Simulation summary

Q: What does DFT-r2SCAN give for an O atom (bonded to 3 Ga; 2.53 Å from the defect) at an O vacancy holding one H (charge +1; as H on metal; the missing O was bonded to 1 In, 1 Ga and 1 Zn; nearest metals Zn at 1.9 Å, Ga at 2.0 Å, In at 2.2 Å, Ga at 2.6 Å and Ga at 2.9 Å) in amorphous form of InGaZnO4 (remark: such values missed their lab check; a learned potential made the glass)?
A: The quadrupole coupling C_Q of ¹⁷O is 6.46 MHz and the field-gradient asymmetry η is 0.10.